Simulation summary

Crystal  Case  Functional  Remark  Activation energy E<sub>a</sub> with respect to the adsorbed reactant state [eV]  Transition-state energy relative to the separated reactants [eV]  E<sub>a</sub>,rev (from adsorbed products) [eV]  Overall E<sub>a</sub> (max. rise from any state to a later one, incl. desorption) [eV]
α-quartz SiO2(0001) with 9.7 geminal silanols per nm²  etch step (*O)SiF3 + H(g) → *O• + SiHF3(g) (H• breaking the last Si-O back bond, from the Si side; once the site has reacted with 1 HF), 1.44 nm² cell  RPBE//r²SCAN+rVV10  r2SCAN+rVV10 missed its lab check on barriers; a lower path may exist; semilocal DFT tends to lower or remove radicals' barriers  1.21  1.28  0.33  1.28